Within DFT-PBEsol, fcc copper (+1% axial strain in the [001] direction) is found to have a (ρλ)_ab of 6.530 10⁻¹⁶ Ω m², a c-axis resistivity–mean free path product of 6.504 10⁻¹⁶ Ω m², a strain energy per atom of 0.243 meV atom⁻¹ and a stress along the uniaxial loading direction (positive for tension) of 0.810 GPa.